- Bi2Sb4Se2Te7 (Cm), +3% biaxial strain in the (100) plane: PBE+D3(BJ) longest distance from Sb to its first shell of neighbours 3.222 Å, strain normal to the (100) plane -1.290 %
- AlAs2Ga2Sb (Imm2, No. 44), uniaxial strain ε = +0.75% along [100]: DFT-r2SCAN longest distance from Sb to its first shell of neighbours 2.625 Å, mean transverse strain -0.170 %
- AsGa4P2Sb (Amm2, No. 38), uniaxial strain ε = -3% along [100]: DFT-r2SCAN longest distance from Sb to its first shell of neighbours 2.570 Å, mean transverse strain 0.635 %
- BiGe2Sb3Te8 (Cm, No. 8), uniaxial strain ε = -3% along [010]: DFT-PBEsol longest distance from Sb to its first shell of neighbours 3.259 Å, mean transverse strain 0.991 %
- O10SbTa3 (Pm, No. 6), uniaxial strain ε = +0.75% along [010]: DFT-PBE longest distance from Sb to its first shell of neighbours 2.156 Å, mean transverse strain -0.041 %
- O5SbV (Amm2, No. 38), sheared by +2.25% between the [001] and [010] axes: DFT (LDA) longest distance from Sb to its first shell of neighbours 2.048 Å
- Ga5AsSb4 (Imm2), +1.5% uniaxial strain along [100]: DFT-PBE longest distance from Sb to its first shell of neighbours 2.697 Å, mean transverse strain -0.370 %
- ordered Ba0.5Ca0.5Sb2 (Pm, No. 6), -2% (100) biaxial strain: DFT-PBEsol longest distance from Sb to its first shell of neighbours 3.577 Å, strain normal to the (100) plane 2.050 %
- Cl3P3Sb2V2 (Pmm2, No. 25): DFT-PBEsol longest distance from Sb to its first shell of neighbours 2.694 Å
- Al5As2PSb2 (Cm, No. 8), uniaxial strain ε = -1.2% along [001]: DFT-PBE longest distance from Sb to its first shell of neighbours 2.662 Å, mean transverse strain 0.250 %
- F2FeO2Sb (C2/c, No. 15), under 8 GPa: DFT-r2SCAN longest distance from Sb to its first shell of neighbours 2.152 Å, change in volume -9.116 %
- Fe2GaSb (P21), -2.4% biaxial strain in the (001) plane: DFT-PBE longest distance from Sb to its first shell of neighbours 3.092 Å, strain normal to the (001) plane 2.326 %
- BiFe2O6Sb (Cm, No. 8), +2% (100) biaxial strain: DFT-PBE longest distance from Sb to its first shell of neighbours 2.082 Å, strain normal to the (100) plane -0.411 %
- As6BiNi8Sb (Fmm2, No. 42), uniaxial strain ε = -1.5% along [001]: DFT-PBE longest distance from Sb to its first shell of neighbours 2.553 Å, mean transverse strain 0.553 %
- InSb (indium monoantimonide) (Pmmn, No. 59), uniaxial strain ε = -1% along [010]: DFT-PBE longest distance from Sb to its first shell of neighbours 3.299 Å, mean transverse strain 0.229 %
- ordered Ga0.875Al0.125Sb (Pmm2, No. 25): DFT-PBEsol longest distance from Sb to its first shell of neighbours 2.665 Å
- TaSbO5 (Cmcm), at 1.5 GPa: DFT-PBE longest distance from Sb to its first shell of neighbours 1.932 Å, change in volume -1.998 %
- β-antimony dioxide (C2/c, No. 15), uniaxial strain ε = -3% along [100]: DFT-PBEsol longest distance from Sb to its first shell of neighbours 2.207 Å, mean transverse strain 0.622 %
- AlBSb2 (Pmma), at 3 GPa: rev-vdW-DF2 longest distance from Sb to its first shell of neighbours 2.330 Å, change in volume -18.77 %
- AsP2Sb (P1, No. 1): PBE+D3(BJ) longest distance from Sb to its first shell of neighbours 2.603 Å
- AsGa6P4Sb (Pm, No. 6), -3.6% (001) biaxial strain: DFT-PBEsol longest distance from Sb to its first shell of neighbours 2.581 Å, strain normal to the (001) plane 1.756 %
- BiInSb2Te6 (Cm, No. 8), uniaxial strain ε = -1% along [010]: PBE+D3(BJ) longest distance from Sb to its first shell of neighbours 3.231 Å, mean transverse strain 0.341 %
- O6Sb2W (Aea2, No. 41): DFT-PBEsol longest distance from Sb to its first shell of neighbours 2.309 Å
- Au2PbPSb (Amm2), +1.5% biaxial strain in the (001) plane: DFT-PBE longest distance from Sb to its first shell of neighbours 2.623 Å, strain normal to the (001) plane -1.012 %
- SbSI (Pnma), -1% biaxial strain in the (001) plane: PBE+D3(BJ) longest distance from Sb to its first shell of neighbours 2.677 Å, strain normal to the (001) plane 0.894 %
- NbSb2 (C2/m), +0.8% biaxial strain in the (010) plane: DFT-r2SCAN longest distance from Sb to its first shell of neighbours 3.058 Å, strain normal to the (010) plane -0.589 %
- Bi3In4Sb (Amm2, No. 38), uniaxial strain ε = -0.8% along [010]: DFT-PBEsol longest distance from Sb to its first shell of neighbours 3.042 Å, mean transverse strain 0.352 %
- SbGaS2Te (Imm2), at 2 GPa: DFT-r2SCAN longest distance from Sb to its first shell of neighbours 2.824 Å, change in volume -8.528 %
- Ga3AlSb4 (Cm), +2.4% biaxial strain in the (001) plane: DFT-PBEsol longest distance from Sb to its first shell of neighbours 2.707 Å, strain normal to the (001) plane -1.775 %
- ScPb2SbO6 (Imm2), -2.4% biaxial strain in the (100) plane: DFT-PBE longest distance from Sb to its first shell of neighbours 2.024 Å, strain normal to the (100) plane 1.563 %
- GaInPSb (Pmm2, No. 25): DFT-PBEsol longest distance from Sb to its first shell of neighbours 2.761 Å
- AgClPSb (Amm2, No. 38), under 4.5 GPa: PBE+D3(BJ) longest distance from Sb to its first shell of neighbours 3.015 Å, change in volume -6.516 %